Computed values

GGA-PBEsol predicts that Sn2Pb3Si3 (Cmm2) has an enthalpy of formation of 0.3 eV per atom. LDA gives Cs3KRb2Au3F3 (Cm, #8) (remark: doubtful: it includes the strain energy of another functional's geometry) an enthalpy of formation of -1.4 eV per atom. GGA-PBEsol predicts that In2CuSn (Pm) has a crystal density of 7.931 g cm⁻³, a ⟨d_NN⟩ of 2.904 Å and a lattice angle β of the conventional cell of 90.04 °. MS-B86bl gives Sn2Pb2SSe2Te (Pmm2, #25) (remark: doubtful: it includes the strain energy of another functional's geometry) an enthalpy of formation of -0.3 eV per atom. SevenNet-l3i5 (machine-learned potential) predicts that YScTa (I4mm, #107) has a bulk modulus B_0 of 92 GPa. SevenNet-l3i5 (machine-learned potential) predicts that V5Pd (Cmmm, #65) (-1.5% axial strain in the [001] direction) has a volume per atom of 14 Å^3/atom. GFN1-xTB (tight binding) predicts that Ga6PAs4Sb (Pmm2) has a θ_D^el of 274.1 K. r²SCAN gives Ga2Al2As3Sb (Fmm2, #42) a calculated bandgap of 1.0 eV. TASK predicts that Mg5STe4 (I-4m2) has a directionally averaged hole effective mass (harmonic mean) of 0.640 mₑ. HSE gives MgCdSi2P4 (I-4, #82) an enthalpy of formation of -0.4 eV per atom. GGA-PBEsol predicts that Al7N2P4As (R3m, #160) has a C44 of 39.66 GPa, a Poisson's ratio ν_H in the Hill approximation of 0.310, a Vickers hardness predicted by an empirical model of 6.300 GPa, a polycrystalline longitudinal sound velocity of 7.373 km s⁻¹, a polycrystalline shear wave velocity of 3.868 km s⁻¹ and a θ_D^el of 494.4 K. PET-OMat-S (machine-learned potential) gives Cd2Hg2ZnS5 (I-4m2, #119) a polycrystalline shear modulus in the Voigt-Reuss-Hill approximation of 18.71 GPa, a Young's modulus (Voigt–Reuss–Hill average) of 50.36 GPa, a C11 of 84.77 GPa, a C12 of 29.92 GPa, a C13 of 47.77 GPa and a C33 of 69.67 GPa.